Y2Ge3 [Immm, No. 71] was studied in r²SCAN, where its spin polarisation of the current, negative for the minority spin equals 0.00 %, its lowest plasma frequency of any direction equals 3.13 eV, its highest plasma frequency of any direction equals 4.87 eV, its resistivity times mean free path equals 22.7 10⁻¹⁶ Ω m², its resistivity times mean free path, along the best axis equals 15.2 10⁻¹⁶ Ω m² and its resistivity times mean free path, along the worst axis equals 30.8 10⁻¹⁶ Ω m². Within r2SCAN+rVV10, InZr4Se8 [R-3m, No. 166] is found to have a spin polarisation of the current, negative for the minority spin of 0.00 %, a root-mean-square Fermi velocity of 3.53 10⁵ m/s, a lowest plasma frequency of any direction of 0.75 eV, a resistivity times mean free path of 46.7 10⁻¹⁶ Ω m², a resistivity times mean free path, along the best axis of 33.2 10⁻¹⁶ Ω m² and a resistivity times mean free path, along the worst axis of 242.0 10⁻¹⁶ Ω m². Within r²SCAN, CaAu4Ge2 [C2/m, No. 12] is found to have a spin polarisation of the current, negative for the minority spin of 0.00 %, a lowest plasma frequency of any direction of 3.06 eV, a highest plasma frequency of any direction of 4.98 eV, a resistivity times mean free path of 26.1 10⁻¹⁶ Ω m², a resistivity times mean free path, along the best axis of 19.5 10⁻¹⁶ Ω m² and a resistivity times mean free path, along the worst axis of 42.1 10⁻¹⁶ Ω m². NaO [Pm-3m, No. 221] was studied in r²SCAN, where its spin polarisation of the current, negative for the minority spin equals -100 %, its lowest plasma frequency of any direction equals 4.82 eV, its highest plasma frequency of any direction equals 4.82 eV, its resistivity times mean free path equals 11.1 10⁻¹⁶ Ω m², its resistivity times mean free path, along the best axis equals 11.1 10⁻¹⁶ Ω m² and its resistivity times mean free path, along the worst axis equals 11.1 10⁻¹⁶ Ω m². Within r2SCAN+rVV10, BaScPd2 [Pmmn] is found to have a spin polarisation of the current, negative for the minority spin of 0.00 %, a root-mean-square Fermi velocity of 4.11 10⁵ m/s, a lowest plasma frequency of any direction of 2.48 eV, a resistivity times mean free path of 22.6 10⁻¹⁶ Ω m², a resistivity times mean free path, along the best axis of 16.2 10⁻¹⁶ Ω m² and a resistivity times mean free path, along the worst axis of 35.3 10⁻¹⁶ Ω m². Within r2SCAN+rVV10, Ca4GaSn3 [Pmm2, No. 25] is found to have a spin polarisation of the current, negative for the minority spin of 0.00 %, a root-mean-square Fermi velocity of 5.12 10⁵ m/s, a lowest plasma frequency of any direction of 1.05 eV, a resistivity times mean free path of 46.9 10⁻¹⁶ Ω m², a resistivity times mean free path, along the best axis of 24.2 10⁻¹⁶ Ω m² and a resistivity times mean free path, along the worst axis of 176.1 10⁻¹⁶ Ω m². Cu3GeS4 [I-42m] was studied in r²SCAN, where its spin polarisation of the current, negative for the minority spin equals 0.00 %, its lowest plasma frequency of any direction equals 2.86 eV, its highest plasma frequency of any direction equals 2.92 eV, its resistivity times mean free path equals 20.1 10⁻¹⁶ Ω m², its resistivity times mean free path, along the best axis equals 19.4 10⁻¹⁶ Ω m² and its resistivity times mean free path, along the worst axis equals 21.6 10⁻¹⁶ Ω m². Within r²SCAN, KNb2S4 [Imm2, No. 44] is found to have a spin polarisation of the current, negative for the minority spin of 0.00 %, a lowest plasma frequency of any direction of 0.18 eV, a highest plasma frequency of any direction of 2.73 eV, a resistivity times mean free path of 34.4 10⁻¹⁶ Ω m², a resistivity times mean free path, along the best axis of 22.0 10⁻¹⁶ Ω m² and a root-mean-square Fermi velocity of 3.29 10⁵ m/s. Mo2IrB2 [Pnnm, No. 58] was studied in r²SCAN, where its spin polarisation of the current, negative for the minority spin equals 0.00 %, its lowest plasma frequency of any direction equals 2.80 eV, its highest plasma frequency of any direction equals 4.10 eV, its resistivity times mean free path equals 15.1 10⁻¹⁶ Ω m², its resistivity times mean free path, along the best axis equals 11.5 10⁻¹⁶ Ω m² and its resistivity times mean free path, along the worst axis equals 18.9 10⁻¹⁶ Ω m². Heusler Pd2HfSn [Fm-3m, No. 225] was studied in r²SCAN, where its spin polarisation of the current, negative for the minority spin equals 0.00 %, its lowest plasma frequency of any direction equals 4.38 eV, its highest plasma frequency of any direction equals 4.38 eV, its resistivity times mean free path equals 15.7 10⁻¹⁶ Ω m², its resistivity times mean free path, along the best axis equals 15.7 10⁻¹⁶ Ω m² and its resistivity times mean free path, along the worst axis equals 15.7 10⁻¹⁶ Ω m². Within r²SCAN, ScCoGa3 [Pm-3m] is found to have a spin polarisation of the current, negative for the minority spin of -29 %, a lowest plasma frequency of any direction of 2.54 eV, a highest plasma frequency of any direction of 2.54 eV, a resistivity times mean free path of 27.0 10⁻¹⁶ Ω m², a resistivity times mean free path, along the best axis of 27.0 10⁻¹⁶ Ω m² and a resistivity times mean free path, along the worst axis of 27.0 10⁻¹⁶ Ω m². Li5PdZn [R3m] was studied in r²SCAN, where its spin polarisation of the current, negative for the minority spin equals 0.00 %, its lowest plasma frequency of any direction equals 5.48 eV, its highest plasma frequency of any direction equals 6.09 eV, its resistivity times mean free path equals 12.0 10⁻¹⁶ Ω m², its resistivity times mean free path, along the best axis equals 11.0 10⁻¹⁶ Ω m² and its resistivity times mean free path, along the worst axis equals 12.6 10⁻¹⁶ Ω m². Within r²SCAN, SrRu2 [Fd-3m, No. 227] is found to have a spin polarisation of the current, negative for the minority spin of -7 %, a lowest plasma frequency of any direction of 5.64 eV, a highest plasma frequency of any direction of 5.64 eV, a resistivity times mean free path of 9.0 10⁻¹⁶ Ω m², a resistivity times mean free path, along the best axis of 9.0 10⁻¹⁶ Ω m² and a resistivity times mean free path, along the worst axis of 9.0 10⁻¹⁶ Ω m². Within r²SCAN, RuB2 [P6/mmm, No. 191] is found to have a spin polarisation of the current, negative for the minority spin of 0.00 %, a lowest plasma frequency of any direction of 5.81 eV, a highest plasma frequency of any direction of 6.79 eV, a resistivity times mean free path of 6.2 10⁻¹⁶ Ω m², a resistivity times mean free path, along the best axis of 5.1 10⁻¹⁶ Ω m² and a resistivity times mean free path, along the worst axis of 6.9 10⁻¹⁶ Ω m². Within r2SCAN+rVV10, TiS [P-6m2] is found to have a spin polarisation of the current, negative for the minority spin of 0.00 %, a root-mean-square Fermi velocity of 2.62 10⁵ m/s, a lowest plasma frequency of any direction of 1.27 eV, a resistivity times mean free path of 86.5 10⁻¹⁶ Ω m², a resistivity times mean free path, along the best axis of 78.6 10⁻¹⁶ Ω m² and a resistivity times mean free path, along the worst axis of 91.0 10⁻¹⁶ Ω m². Zr4Ru [I4/m, No. 87] was studied in r²SCAN, where its spin polarisation of the current, negative for the minority spin equals 0.00 %, its lowest plasma frequency of any direction equals 3.67 eV, its highest plasma frequency of any direction equals 5.04 eV, its resistivity times mean free path equals 10.7 10⁻¹⁶ Ω m², its resistivity times mean free path, along the best axis equals 7.3 10⁻¹⁶ Ω m² and its resistivity times mean free path, along the worst axis equals 13.9 10⁻¹⁶ Ω m². Within r²SCAN, Sr2Al [C2/m, No. 12] is found to have a spin polarisation of the current, negative for the minority spin of 0.00 %, a lowest plasma frequency of any direction of 1.90 eV, a highest plasma frequency of any direction of 2.60 eV, a resistivity times mean free path of 32.5 10⁻¹⁶ Ω m², a resistivity times mean free path, along the best axis of 25.6 10⁻¹⁶ Ω m² and a resistivity times mean free path, along the worst axis of 41.4 10⁻¹⁶ Ω m². Co2In3 [C2/m, No. 12] was studied in r²SCAN, where its spin polarisation of the current, negative for the minority spin equals 0.00 %, its lowest plasma frequency of any direction equals 1.27 eV, its highest plasma frequency of any direction equals 3.43 eV, its resistivity times mean free path equals 27.7 10⁻¹⁶ Ω m², its resistivity times mean free path, along the best axis equals 17.3 10⁻¹⁶ Ω m² and its resistivity times mean free path, along the worst axis equals 106.2 10⁻¹⁶ Ω m². Within r²SCAN, Ca4Se3 [R-3m, No. 166] is found to have a spin polarisation of the current, negative for the minority spin of 0.00 %, a lowest plasma frequency of any direction of 0.57 eV, a highest plasma frequency of any direction of 1.20 eV, a resistivity times mean free path of 141.5 10⁻¹⁶ Ω m², a resistivity times mean free path, along the best axis of 104.8 10⁻¹⁶ Ω m² and a resistivity times mean free path, along the worst axis of 471.2 10⁻¹⁶ Ω m². Within r2SCAN+rVV10, CaMo6Te8 [R-3, No. 148] is found to have a spin polarisation of the current, negative for the minority spin of 0.00 %, a root-mean-square Fermi velocity of 1.52 10⁵ m/s, a lowest plasma frequency of any direction of 0.71 eV, a resistivity times mean free path of 80.0 10⁻¹⁶ Ω m², a resistivity times mean free path, along the best axis of 67.4 10⁻¹⁶ Ω m² and a resistivity times mean free path, along the worst axis of 128.3 10⁻¹⁶ Ω m². Sr3Zn4Al2 [C2/m, No. 12] was studied in r²SCAN, where its spin polarisation of the current, negative for the minority spin equals 0.00 %, its lowest plasma frequency of any direction equals 2.52 eV, its highest plasma frequency of any direction equals 4.14 eV, its resistivity times mean free path equals 22.1 10⁻¹⁶ Ω m², its resistivity times mean free path, along the best axis equals 15.1 10⁻¹⁶ Ω m² and its resistivity times mean free path, along the worst axis equals 32.7 10⁻¹⁶ Ω m². ScZrBi [I4/mmm, No. 139] was studied in r²SCAN, where its spin polarisation of the current, negative for the minority spin equals 0.00 %, its lowest plasma frequency of any direction equals 2.44 eV, its highest plasma frequency of any direction equals 3.67 eV, its resistivity times mean free path equals 15.1 10⁻¹⁶ Ω m², its resistivity times mean free path, along the best axis equals 12.2 10⁻¹⁶ Ω m² and its resistivity times mean free path, along the worst axis equals 29.0 10⁻¹⁶ Ω m². Nb2CoGa3 [P63/mmc, No. 194] was studied in r²SCAN, where its spin polarisation of the current, negative for the minority spin equals 0.00 %, its lowest plasma frequency of any direction equals 1.45 eV, its highest plasma frequency of any direction equals 2.31 eV, its resistivity times mean free path equals 28.4 10⁻¹⁶ Ω m², its resistivity times mean free path, along the best axis equals 22.7 10⁻¹⁶ Ω m² and its resistivity times mean free path, along the worst axis equals 57.4 10⁻¹⁶ Ω m². La4Ga3Ge [Pmm2] was studied in r²SCAN, where its spin polarisation of the current, negative for the minority spin equals 31 %, its lowest plasma frequency of any direction equals 1.57 eV, its highest plasma frequency of any direction equals 3.16 eV, its resistivity times mean free path equals 32.3 10⁻¹⁶ Ω m², its resistivity times mean free path, along the best axis equals 17.2 10⁻¹⁶ Ω m² and its resistivity times mean free path, along the worst axis equals 61.7 10⁻¹⁶ Ω m². Within r²SCAN, Sc2AlSi [Amm2] is found to have a spin polarisation of the current, negative for the minority spin of 0.00 %, a lowest plasma frequency of any direction of 1.83 eV, a highest plasma frequency of any direction of 4.62 eV, a resistivity times mean free path of 17.3 10⁻¹⁶ Ω m², a resistivity times mean free path, along the best axis of 9.1 10⁻¹⁶ Ω m² and a resistivity times mean free path, along the worst axis of 49.5 10⁻¹⁶ Ω m². L10 MnGa [P4/mmm] was studied in r²SCAN, where its spin polarisation of the current, negative for the minority spin equals 0.00 %, its lowest plasma frequency of any direction equals 3.12 eV, its highest plasma frequency of any direction equals 4.57 eV, its resistivity times mean free path equals 19.1 10⁻¹⁶ Ω m², its resistivity times mean free path, along the best axis equals 12.3 10⁻¹⁶ Ω m² and its resistivity times mean free path, along the worst axis equals 26.3 10⁻¹⁶ Ω m². Within r²SCAN, VIrBe4 [P63mc, No. 186] is found to have a spin polarisation of the current, negative for the minority spin of 46 %, a lowest plasma frequency of any direction of 2.30 eV, a highest plasma frequency of any direction of 3.11 eV, a resistivity times mean free path of 19.3 10⁻¹⁶ Ω m², a resistivity times mean free path, along the best axis of 17.2 10⁻¹⁶ Ω m² and a resistivity times mean free path, along the worst axis of 25.3 10⁻¹⁶ Ω m². NbV2C [Cmcm, No. 63] was studied in r²SCAN, where its spin polarisation of the current, negative for the minority spin equals 0.00 %, its lowest plasma frequency of any direction equals 3.97 eV, its highest plasma frequency of any direction equals 4.17 eV, its resistivity times mean free path equals 13.3 10⁻¹⁶ Ω m², its resistivity times mean free path, along the best axis equals 12.6 10⁻¹⁶ Ω m² and its resistivity times mean free path, along the worst axis equals 14.2 10⁻¹⁶ Ω m². Within r²SCAN, Na3Sr3Cd [Imm2, No. 44] is found to have a spin polarisation of the current, negative for the minority spin of 0.00 %, a lowest plasma frequency of any direction of 3.17 eV, a highest plasma frequency of any direction of 3.95 eV, a resistivity times mean free path of 21.9 10⁻¹⁶ Ω m², a resistivity times mean free path, along the best axis of 18.3 10⁻¹⁶ Ω m² and a resistivity times mean free path, along the worst axis of 24.9 10⁻¹⁶ Ω m². Nb2VB6 [P6/mmm] was studied in r2SCAN+rVV10, where its spin polarisation of the current, negative for the minority spin equals 0.00 %, its root-mean-square Fermi velocity equals 6.62 10⁵ m/s, its lowest plasma frequency of any direction equals 6.12 eV, its resistivity times mean free path equals 7.6 10⁻¹⁶ Ω m², its resistivity times mean free path, along the best axis equals 6.9 10⁻¹⁶ Ω m² and its resistivity times mean free path, along the worst axis equals 9.6 10⁻¹⁶ Ω m². Within r²SCAN, FeSi-type PdAl is found to have a spin polarisation of the current, negative for the minority spin of 0.00 %, a lowest plasma frequency of any direction of 4.18 eV, a highest plasma frequency of any direction of 4.18 eV, a resistivity times mean free path of 18.5 10⁻¹⁶ Ω m², a resistivity times mean free path, along the best axis of 18.5 10⁻¹⁶ Ω m² and a resistivity times mean free path, along the worst axis of 18.5 10⁻¹⁶ Ω m². Within r²SCAN, V2MoRu [Fm-3m, No. 225] is found to have a spin polarisation of the current, negative for the minority spin of 0.00 %, a lowest plasma frequency of any direction of 3.91 eV, a highest plasma frequency of any direction of 3.91 eV, a resistivity times mean free path of 16.8 10⁻¹⁶ Ω m², a resistivity times mean free path, along the best axis of 16.8 10⁻¹⁶ Ω m² and a resistivity times mean free path, along the worst axis of 16.8 10⁻¹⁶ Ω m².